formula, symmetry, case, method, result
Zr₄SnS₈, "R3̄m, No. 166", -, SG4, density of states N(E) averaged over approximately E_F ± 0.4 eV 0.393 states/eV per atom
NbB₂, "P3̄m1, No. 164", "W_Nb, substitution level 1/18", LDA, density of states N(E) averaged over approximately E_F ± 0.4 eV 0.352 states/eV per atom
KNa₂ScI₆, "R3, No. 146", "V_I⁰ (site 2 of 2), 30-atom host supercell", HSE06, calculated maximum gap around the Fermi energy 2.951 eV; calculated energy gap between occupied and unoccupied states 0.140 eV; total spin magnetic moment of the cell 1 Bohr magnetons; largest atomic spin magnetic moment 0.788 Bohr magnetons
TiV₂SnO, "Cmcm, No. 63", -, PBEsol+DMFT, largest local d moment surviving at long times in the paramagnet 0.324 Bohr magnetons; maximum equal-time d-shell moment 1.895 Bohr magnetons; quasiparticle mass renormalization 1.393